Calculated properties

When V_As defect in the interface region of Al2O3 on In0.5Ga0.5As(110) (3.1 Å from interface 1 toward the In0.5Ga0.5As bulk, top (110) In0.5Ga0.5As/Al2O3 boundary, bonds to 2 Ga + 2 In) is calculated with DFT-HSE06 (remark: one site in one model; a metastable level; this method missed its lab check), the ε(+3/+2) − E_VBM, In0.5Ga0.5As is 0.01 eV, the E_CBM(In0.5Ga0.5As) − ε(+3/+2) is 0.51 eV, the E(+3/+2) − EV, with EV of amorphous Al2O3 is 4.09 eV and the EC − Et (+3/+2, a-Al2O3) is 1.35 eV. We ran TASK on an As-vacancy defect near the interface of pseudomorphically strained In0.5Al0.5As on In0.5Ga0.5As(001) (0.7 Å into the In0.5Ga0.5As from interface 1, at a site bonded to 1 Al + 1 Ga + 2 In) (remark: one site in one model; one charge is only metastable; the defect moves or rebonds away from this site; not converged with the cell's size; the same calculation in HSE06 missed its lab check) and found that its ε(-1/-3) − E_VBM, In0.5Ga0.5As is 1.11 eV and its ε(-2/-3) − E_VBM, In0.5Ga0.5As is 1.06 eV. We ran TASK on an As vacancy with added H near the interface of pseudomorphic In0.5Ga0.5As on InP(001) (0.8 Å into the In0.5Ga0.5As from interface 1) (remark: one site in one model; one charge is only metastable; its depth differs with its charge; the same calculation in HSE06 missed its lab check) and found that its ε(+2/0) − E_VBM, In0.5Ga0.5As is -0.01 eV.